Simulation summary

According to MACE-MPA-0 (machine-learned potential), SiPtO4 (Cmmm) (remark: doubtful: the cell is unstable against strain in DFT) has a K_0 of 249 GPa.
According to SevenNet-l3i5 (machine-learned potential), CuRh2Pt (I-4m2) has a K_0 of 206 GPa.
According to PBEsol, AgMgInS3 (Cm) has a K_0 of 60 GPa.
At the PBEsol level, ScCoH6 (R-3m) shows a K_0 of 100 GPa.
At the HSE06 level, Zr2CuAs4 (P-4m2) shows a K_0 of 113 GPa.
At the HSE06 level, Hf3ZrN4 (P4/mmm) shows a K_0 of 283 GPa.
According to r²SCAN, Cd2Sn2PAs3 (C2) has a K_0 of 58 GPa.
At the SevenNet-l3i5 (machine-learned potential) level, AlRuGa (Pmmm) shows a K_0 of 127 GPa.
At the r²SCAN level, Ca3Ag2Ga (P4/mmm) shows a K_0 of 41 GPa.
At the PET-OMat-S (machine-learned potential) level, MgCu2ZrTe4 (I-42m) shows a K_0 of 44 GPa.
At the r²SCAN level, RbAuS (Cmcm) shows a K_0 of 17 GPa.
At the GFN1-xTB (tight binding) level, InGaAlAs3 (P3m1) shows a K_0 of 60 GPa.
At the MACE-MPA-0 (machine-learned potential) level, Cu2CdSnS2TeSe (P1) shows a K_0 of 50 GPa.
At the SG4 level, Mg3CdO4 (Cmmm) shows a K_0 of 153 GPa.
According to PET-MAD-S 1.6 (machine-learned potential), GaIn4As3Bi2 (R3m) has a K_0 of 47 GPa.
According to PBEsol, Al2Ru (P4/mmm) has a K_0 of 168 GPa.
According to PBEsol, Ba3La3YO9 (R3) has a K_0 of 99 GPa.
According to PBEsol, Ta3NbW2Mo2 (I4mm) has a K_0 of 252 GPa.
According to LDA, BaCu2 (Fd-3m) has a K_0 of 61 GPa.
At the MACE-MPA-0 (machine-learned potential) level, Ti3V2WRh3Ga3 (Imm2) shows a K_0 of 200 GPa.
According to PBEsol, YZnGa2 (P4/mmm) has a K_0 of 79 GPa.
At the PBEsol level, Lu2Zr2S7 (Fd-3m) shows a K_0 of 84 GPa.
At the PBEsol level, Au2Ag8InSn (Cm) shows a K_0 of 112 GPa.
According to PET-OMat-S (machine-learned potential), MnCd3Te4 (P-43m) (remark: not the ground state) has a K_0 of 37 GPa.